Calculated properties

Calculations on C<sub>10</sub>H<sub>16</sub>Ag<sub>2</sub>Br<sub>4</sub>N<sub>4</sub> [P2<sub>1</sub>/c] with r2SCAN+rVV10 yield a single-crystal elastic constant C11 of 25.3 GPa, a single-crystal elastic constant C12 of 12.5 GPa, a single-crystal elastic constant C13 of 11.8 GPa, a single-crystal elastic constant C22 of 21.9 GPa, a single-crystal elastic constant C23 of 15.0 GPa and a single-crystal elastic constant C33 of 21.7 GPa. Calculations on Ca<sub>3</sub>YS<sub>4</sub> [Cmmm] with r2SCAN yield a volume-normalized absorption cross section of a small nanosphere in water (400–700 nm) of 2.5 μm²/μm³ and a volume-normalized absorption cross section of a small nanosphere in water (700–1350 nm) of 31 μm²/μm³.